Relaxed structures from a DFT study of CCHCHCHC adsorbed on Ir(111) precovered with 5.8 O per nm²

They can include metastable forms and reference structures, such as a clean host or a free molecule. Learned potentials proposed many of the starting structures, and made any amorphous part.

A slab (C5H3Ir96O6), relaxed in rev-vdW-DF2 with the first 64 atoms held:
110
Lattice="10.9144 0 0 -5.4572 9.4522 0 0 0 30" pbc="T T F"
Ir 1.364 0.788 6
Ir 4.093 0.788 6
Ir 6.822 0.788 6
Ir 9.55 0.788 6
Ir 0 3.151 6
Ir 2.729 3.151 6
Ir 5.457 3.151 6
Ir 8.186 3.151 6
Ir -1.364 5.514 6
Ir 1.364 5.514 6
Ir 4.093 5.514 6
Ir 6.822 5.514 6
Ir -2.729 7.877 6
Ir 0 7.877 6
Ir 2.729 7.877 6
Ir 5.457 7.877 6
Ir 0 0 8.228
Ir 2.729 0 8.228
Ir 5.457 0 8.228
Ir 8.186 0 8.228
Ir -1.364 2.363 8.228
Ir 1.364 2.363 8.228
Ir 4.093 2.363 8.228
Ir 6.822 2.363 8.228
Ir -2.729 4.726 8.228
Ir 0 4.726 8.228
Ir 2.729 4.726 8.228
Ir 5.457 4.726 8.228
Ir -4.093 7.089 8.228
Ir -1.364 7.089 8.228
Ir 1.364 7.089 8.228
Ir 4.093 7.089 8.228
Ir 0 1.575 10.456
Ir 2.729 1.575 10.456
Ir 5.457 1.575 10.456
Ir 8.186 1.575 10.456
Ir -1.364 3.938 10.456
Ir 1.364 3.938 10.456
Ir 4.093 3.938 10.456
Ir 6.822 3.938 10.456
Ir -2.729 6.301 10.456
Ir 0 6.301 10.456
Ir 2.729 6.301 10.456
Ir 5.457 6.301 10.456
Ir -4.093 8.665 10.456
Ir -1.364 8.665 10.456
Ir 1.364 8.665 10.456
Ir 4.093 8.665 10.456
Ir 1.364 0.788 12.684
Ir 4.093 0.788 12.684
Ir 6.822 0.788 12.684
Ir 9.55 0.788 12.684
Ir 0 3.151 12.684
Ir 2.729 3.151 12.684
Ir 5.457 3.151 12.684
Ir 8.186 3.151 12.684
Ir -1.364 5.514 12.684
Ir 1.364 5.514 12.684
Ir 4.093 5.514 12.684
Ir 6.822 5.514 12.684
Ir -2.729 7.877 12.684
Ir 0 7.877 12.684
Ir 2.729 7.877 12.684
Ir 5.457 7.877 12.684
Ir 6.816 2.35 14.89
Ir 1.374 2.361 14.939
Ir 4.105 2.352 14.892
Ir 9.545 2.355 14.921
Ir -2.723 4.724 14.864
Ir 0.007 4.711 14.897
Ir 2.728 4.744 14.906
Ir 5.458 4.725 14.929
Ir -4.088 7.091 14.874
Ir -1.367 7.078 14.925
Ir 1.352 7.106 14.9
Ir 4.079 7.096 14.914
Ir -2.748 9.444 14.934
Ir 0.005 9.435 14.902
Ir 2.735 9.447 14.872
Ir 5.441 9.437 14.879
Ir -0.025 1.573 17.1
Ir 8.196 1.601 17.095
Ir 6.769 3.91 17.117
Ir 4.122 3.958 17.142
Ir 5.417 6.246 17.119
Ir -0.009 6.329 17.108
Ir -1.331 8.612 17.115
Ir 2.731 1.547 17.161
Ir 5.485 1.603 17.179
Ir -1.366 3.893 17.154
Ir 1.301 3.903 17.191
Ir -2.679 6.297 17.197
Ir 2.75 6.295 17.177
Ir -4.098 8.664 17.228
Ir 1.362 8.661 17.22
Ir 4.131 8.668 17.159
O 4.095 0.702 18.44
O 2.776 3.17 18.441
C -2.681 4.695 18.416
O 1.298 5.516 18.441
C -4.056 7.04 18.419
O -0.015 0.115 18.521
O 6.907 0.862 18.475
O 2.782 7.875 18.48
C 7.545 4.451 19.626
C 6.351 6.624 19.67
H 7.722 3.495 20.128
C 6.694 5.392 20.238
H 5.665 7.293 20.197
H 6.224 5.113 21.183

A slab (C5H3Ir96O6), relaxed in rev-vdW-DF2 with the first 64 atoms held:
110
Lattice="10.9144 0 0 -5.4572 9.4522 0 0 0 30" pbc="T T F"
Ir 1.364 0.788 6
Ir 4.093 0.788 6
Ir 6.822 0.788 6
Ir 9.55 0.788 6
Ir 0 3.151 6
Ir 2.729 3.151 6
Ir 5.457 3.151 6
Ir 8.186 3.151 6
Ir -1.364 5.514 6
Ir 1.364 5.514 6
Ir 4.093 5.514 6
Ir 6.822 5.514 6
Ir -2.729 7.877 6
Ir 0 7.877 6
Ir 2.729 7.877 6
Ir 5.457 7.877 6
Ir 0 0 8.228
Ir 2.729 0 8.228
Ir 5.457 0 8.228
Ir 8.186 0 8.228
Ir -1.364 2.363 8.228
Ir 1.364 2.363 8.228
Ir 4.093 2.363 8.228
Ir 6.822 2.363 8.228
Ir -2.729 4.726 8.228
Ir 0 4.726 8.228
Ir 2.729 4.726 8.228
Ir 5.457 4.726 8.228
Ir -4.093 7.089 8.228
Ir -1.364 7.089 8.228
Ir 1.364 7.089 8.228
Ir 4.093 7.089 8.228
Ir 0 1.575 10.456
Ir 2.729 1.575 10.456
Ir 5.457 1.575 10.456
Ir 8.186 1.575 10.456
Ir -1.364 3.938 10.456
Ir 1.364 3.938 10.456
Ir 4.093 3.938 10.456
Ir 6.822 3.938 10.456
Ir -2.729 6.301 10.456
Ir 0 6.301 10.456
Ir 2.729 6.301 10.456
Ir 5.457 6.301 10.456
Ir -4.093 8.665 10.456
Ir -1.364 8.665 10.456
Ir 1.364 8.665 10.456
Ir 4.093 8.665 10.456
Ir 1.364 0.788 12.684
Ir 4.093 0.788 12.684
Ir 6.822 0.788 12.684
Ir 9.55 0.788 12.684
Ir 0 3.151 12.684
Ir 2.729 3.151 12.684
Ir 5.457 3.151 12.684
Ir 8.186 3.151 12.684
Ir -1.364 5.514 12.684
Ir 1.364 5.514 12.684
Ir 4.093 5.514 12.684
Ir 6.822 5.514 12.684
Ir -2.729 7.877 12.684
Ir 0 7.877 12.684
Ir 2.729 7.877 12.684
Ir 5.457 7.877 12.684
Ir 5.455 0.019 14.888
Ir -1.343 2.361 14.903
Ir 1.354 2.369 14.923
Ir 4.08 2.372 14.923
Ir 6.851 2.358 14.899
Ir -0.006 4.735 14.908
Ir 2.746 4.712 14.904
Ir 5.469 4.729 14.896
Ir 8.172 4.711 14.894
Ir -1.366 7.063 14.915
Ir 1.381 7.072 14.9
Ir 4.089 7.096 14.927
Ir 6.803 7.097 14.92
Ir -5.451 9.447 14.879
Ir -2.711 9.432 14.904
Ir 2.717 9.439 14.892
Ir 8.207 1.526 17.092
Ir 2.732 1.559 17.092
Ir 5.468 1.578 17.087
Ir -1.365 3.939 17.148
Ir 1.349 3.924 17.119
Ir -1.302 8.684 17.083
Ir 1.359 8.697 17.114
Ir 4.048 8.678 17.114
Ir 0.007 1.635 17.225
Ir 4.084 3.876 17.207
Ir 6.858 3.879 17.171
Ir -2.718 6.29 17.18
Ir -0.006 6.306 17.174
Ir 2.767 6.337 17.191
Ir 5.466 6.365 17.174
Ir -4.063 8.657 17.21
O 1.365 5.457 18.449
O 1.433 0.832 18.497
O 9.504 0.76 18.477
O 5.476 3.038 18.495
C -2.591 4.76 18.505
O 4.124 5.501 18.468
C -3.982 7.119 18.513
O 0.015 7.96 18.472
C 8.039 4.751 19.875
C 6.835 6.913 19.899
H 8.303 3.853 20.442
C 7.374 5.795 20.535
H 6.249 7.631 20.482
H 7.202 5.688 21.608

A slab (C5H3Ir96O6), relaxed in rev-vdW-DF2 with the first 64 atoms held:
110
Lattice="10.9144 0 0 -5.4572 9.4522 0 0 0 30" pbc="T T F"
Ir 1.364 0.788 6
Ir 4.093 0.788 6
Ir 6.822 0.788 6
Ir 9.55 0.788 6
Ir 0 3.151 6
Ir 2.729 3.151 6
Ir 5.457 3.151 6
Ir 8.186 3.151 6
Ir -1.364 5.514 6
Ir 1.364 5.514 6
Ir 4.093 5.514 6
Ir 6.822 5.514 6
Ir -2.729 7.877 6
Ir 0 7.877 6
Ir 2.729 7.877 6
Ir 5.457 7.877 6
Ir 0 0 8.228
Ir 2.729 0 8.228
Ir 5.457 0 8.228
Ir 8.186 0 8.228
Ir -1.364 2.363 8.228
Ir 1.364 2.363 8.228
Ir 4.093 2.363 8.228
Ir 6.822 2.363 8.228
Ir -2.729 4.726 8.228
Ir 0 4.726 8.228
Ir 2.729 4.726 8.228
Ir 5.457 4.726 8.228
Ir -4.093 7.089 8.228
Ir -1.364 7.089 8.228
Ir 1.364 7.089 8.228
Ir 4.093 7.089 8.228
Ir 0 1.575 10.456
Ir 2.729 1.575 10.456
Ir 5.457 1.575 10.456
Ir 8.186 1.575 10.456
Ir -1.364 3.938 10.456
Ir 1.364 3.938 10.456
Ir 4.093 3.938 10.456
Ir 6.822 3.938 10.456
Ir -2.729 6.301 10.456
Ir 0 6.301 10.456
Ir 2.729 6.301 10.456
Ir 5.457 6.301 10.456
Ir -4.093 8.665 10.456
Ir -1.364 8.665 10.456
Ir 1.364 8.665 10.456
Ir 4.093 8.665 10.456
Ir 1.364 0.788 12.684
Ir 4.093 0.788 12.684
Ir 6.822 0.788 12.684
Ir 9.55 0.788 12.684
Ir 0 3.151 12.684
Ir 2.729 3.151 12.684
Ir 5.457 3.151 12.684
Ir 8.186 3.151 12.684
Ir -1.364 5.514 12.684
Ir 1.364 5.514 12.684
Ir 4.093 5.514 12.684
Ir 6.822 5.514 12.684
Ir -2.729 7.877 12.684
Ir 0 7.877 12.684
Ir 2.729 7.877 12.684
Ir 5.457 7.877 12.684
Ir 0.027 0.005 14.917
Ir 5.462 0.007 14.867
Ir 8.177 0.004 14.924
Ir -1.356 2.36 14.865
Ir 1.357 2.359 14.925
Ir 4.092 2.376 14.899
Ir 6.833 2.35 14.893
Ir -2.715 4.725 14.904
Ir -0.009 4.733 14.941
Ir 2.719 4.709 14.901
Ir 5.476 4.716 14.914
Ir -1.354 7.084 14.917
Ir 1.385 7.078 14.898
Ir 4.094 7.093 14.919
Ir 6.812 7.081 14.89
Ir -2.707 9.445 14.892
Ir 5.445 1.611 17.062
Ir 4.121 3.885 17.125
Ir 6.841 3.899 17.081
Ir -2.714 6.27 17.126
Ir -1.324 8.695 17.139
Ir 1.351 8.675 17.112
Ir 4.063 8.671 17.083
Ir 8.104 1.527 17.235
Ir -0.012 1.552 17.192
Ir 2.767 1.583 17.151
Ir 1.395 3.865 17.174
Ir -1.383 3.982 17.211
Ir -0.049 6.333 17.19
Ir 2.808 6.343 17.177
Ir 5.486 6.301 17.18
Ir -4.076 8.676 17.173
O 1.397 5.516 18.385
C -4.099 7.125 18.447
C 2.684 0.072 18.474
O 9.53 0.695 18.477
O 0.014 3.136 18.475
O 8.102 3.17 18.492
O 4.142 5.417 18.478
O 0.051 7.943 18.499
C -3.611 6.993 19.752
C -2.584 9.246 19.846
H 7.139 6.042 20.269
H 3.421 0.529 20.443
C -2.948 8.04 20.43
H -2.655 7.864 21.467

A slab (C5H3Ir96O6), relaxed in rev-vdW-DF2 with the first 64 atoms held:
110
Lattice="10.9144 0 0 -5.4572 9.4522 0 0 0 30" pbc="T T F"
Ir 1.364 0.788 6
Ir 4.093 0.788 6
Ir 6.822 0.788 6
Ir 9.55 0.788 6
Ir 0 3.151 6
Ir 2.729 3.151 6
Ir 5.457 3.151 6
Ir 8.186 3.151 6
Ir -1.364 5.514 6
Ir 1.364 5.514 6
Ir 4.093 5.514 6
Ir 6.822 5.514 6
Ir -2.729 7.877 6
Ir 0 7.877 6
Ir 2.729 7.877 6
Ir 5.457 7.877 6
Ir 0 0 8.228
Ir 2.729 0 8.228
Ir 5.457 0 8.228
Ir 8.186 0 8.228
Ir -1.364 2.363 8.228
Ir 1.364 2.363 8.228
Ir 4.093 2.363 8.228
Ir 6.822 2.363 8.228
Ir -2.729 4.726 8.228
Ir 0 4.726 8.228
Ir 2.729 4.726 8.228
Ir 5.457 4.726 8.228
Ir -4.093 7.089 8.228
Ir -1.364 7.089 8.228
Ir 1.364 7.089 8.228
Ir 4.093 7.089 8.228
Ir 0 1.575 10.456
Ir 2.729 1.575 10.456
Ir 5.457 1.575 10.456
Ir 8.186 1.575 10.456
Ir -1.364 3.938 10.456
Ir 1.364 3.938 10.456
Ir 4.093 3.938 10.456
Ir 6.822 3.938 10.456
Ir -2.729 6.301 10.456
Ir 0 6.301 10.456
Ir 2.729 6.301 10.456
Ir 5.457 6.301 10.456
Ir -4.093 8.665 10.456
Ir -1.364 8.665 10.456
Ir 1.364 8.665 10.456
Ir 4.093 8.665 10.456
Ir 1.364 0.788 12.684
Ir 4.093 0.788 12.684
Ir 6.822 0.788 12.684
Ir 9.55 0.788 12.684
Ir 0 3.151 12.684
Ir 2.729 3.151 12.684
Ir 5.457 3.151 12.684
Ir 8.186 3.151 12.684
Ir -1.364 5.514 12.684
Ir 1.364 5.514 12.684
Ir 4.093 5.514 12.684
Ir 6.822 5.514 12.684
Ir -2.729 7.877 12.684
Ir 0 7.877 12.684
Ir 2.729 7.877 12.684
Ir 5.457 7.877 12.684
Ir 0.007 0.004 14.883
Ir 5.46 0.007 14.868
Ir 1.361 2.338 14.945
Ir 4.098 2.381 14.906
Ir 6.828 2.351 14.927
Ir 9.545 2.366 14.875
Ir 0.014 4.729 14.913
Ir 2.728 4.718 14.878
Ir 5.456 4.729 14.931
Ir 8.171 4.732 14.852
Ir -1.37 7.095 14.912
Ir 1.385 7.074 14.89
Ir 4.096 7.107 14.904
Ir 6.812 7.075 14.91
Ir -2.723 9.449 14.937
Ir 2.731 9.437 14.916
Ir 8.121 1.521 17.118
Ir 5.517 1.585 17.139
Ir -1.35 3.94 17.102
Ir 6.853 3.891 17.147
Ir -2.722 6.262 17.134
Ir 0.042 6.309 17.087
Ir 2.724 6.288 17.124
Ir 1.386 8.625 17.122
Ir -4.057 8.654 17.131
Ir 2.704 1.491 17.194
Ir 4.148 3.945 17.185
Ir 1.305 3.973 17.208
Ir 5.478 6.288 17.176
Ir -1.386 8.597 17.205
Ir 4.056 8.663 17.187
Ir 0.02 1.591 17.267
O 4.188 0.793 18.446
O 2.749 3.128 18.413
C -2.66 4.659 18.449
O 5.526 7.9 18.445
O 9.451 0.796 18.481
C -0.147 3.268 18.523
O 4.065 5.542 18.469
O 0.056 7.826 18.465
C -2.496 4.638 19.842
C -0.314 3.392 19.911
C -1.405 4.041 20.502
H 7.647 5.121 20.451
H 0.453 2.962 20.563
H -1.41 4.093 21.593

A slab (Ir96O6), relaxed in rev-vdW-DF2 with the first 64 atoms held:
102
Lattice="10.9144 0 0 -5.4572 9.4522 0 0 0 30" pbc="T T F"
Ir 1.364 0.788 6
Ir 4.093 0.788 6
Ir 6.822 0.788 6
Ir 9.55 0.788 6
Ir 0 3.151 6
Ir 2.729 3.151 6
Ir 5.457 3.151 6
Ir 8.186 3.151 6
Ir -1.364 5.514 6
Ir 1.364 5.514 6
Ir 4.093 5.514 6
Ir 6.822 5.514 6
Ir -2.729 7.877 6
Ir 0 7.877 6
Ir 2.729 7.877 6
Ir 5.457 7.877 6
Ir 0 0 8.228
Ir 2.729 0 8.228
Ir 5.457 0 8.228
Ir 8.186 0 8.228
Ir -1.364 2.363 8.228
Ir 1.364 2.363 8.228
Ir 4.093 2.363 8.228
Ir 6.822 2.363 8.228
Ir -2.729 4.726 8.228
Ir 0 4.726 8.228
Ir 2.729 4.726 8.228
Ir 5.457 4.726 8.228
Ir -4.093 7.089 8.228
Ir -1.364 7.089 8.228
Ir 1.364 7.089 8.228
Ir 4.093 7.089 8.228
Ir 0 1.575 10.456
Ir 2.729 1.575 10.456
Ir 5.457 1.575 10.456
Ir 8.186 1.575 10.456
Ir -1.364 3.938 10.456
Ir 1.364 3.938 10.456
Ir 4.093 3.938 10.456
Ir 6.822 3.938 10.456
Ir -2.729 6.301 10.456
Ir 0 6.301 10.456
Ir 2.729 6.301 10.456
Ir 5.457 6.301 10.456
Ir -4.093 8.665 10.456
Ir -1.364 8.665 10.456
Ir 1.364 8.665 10.456
Ir 4.093 8.665 10.456
Ir 1.364 0.788 12.684
Ir 4.093 0.788 12.684
Ir 6.822 0.788 12.684
Ir 9.55 0.788 12.684
Ir 0 3.151 12.684
Ir 2.729 3.151 12.684
Ir 5.457 3.151 12.684
Ir 8.186 3.151 12.684
Ir -1.364 5.514 12.684
Ir 1.364 5.514 12.684
Ir 4.093 5.514 12.684
Ir 6.822 5.514 12.684
Ir -2.729 7.877 12.684
Ir 0 7.877 12.684
Ir 2.729 7.877 12.684
Ir 5.457 7.877 12.684
Ir 0.006 0.003 14.872
Ir 2.74 -0.001 14.931
Ir 5.463 0.001 14.873
Ir 1.365 2.342 14.927
Ir 6.818 2.341 14.919
Ir 4.096 2.379 14.91
Ir 9.551 2.357 14.871
Ir 0.015 4.729 14.91
Ir 2.728 4.724 14.87
Ir 5.446 4.73 14.926
Ir 8.186 4.724 14.877
Ir -1.362 7.105 14.907
Ir 1.384 7.082 14.9
Ir 4.094 7.105 14.907
Ir 6.811 7.082 14.904
Ir 2.732 9.435 14.927
Ir -0.024 1.596 17.123
Ir 5.527 1.584 17.143
Ir 8.153 1.588 17.131
Ir 1.29 3.945 17.132
Ir 6.872 3.892 17.067
Ir -1.36 3.981 17.061
Ir -2.719 6.249 17.065
Ir 0.028 6.234 17.126
Ir 2.733 6.294 17.128
Ir -4.059 8.644 17.122
Ir 1.388 8.621 17.125
Ir 2.654 1.507 17.186
Ir 4.132 3.928 17.197
Ir 5.52 6.252 17.201
Ir -1.394 8.604 17.195
Ir 4.045 8.668 17.21
O 4.163 0.81 18.417
O 2.649 3.147 18.403
O 0.041 7.803 18.436
O 5.533 7.897 18.434
O 9.534 0.883 18.457
O 4.065 5.532 18.459
